Simulation summary

[PBEsol] AuSnSb (F-43m) (remark: doubtful): energy relative to the P-43m phase = 1.66 meV per atom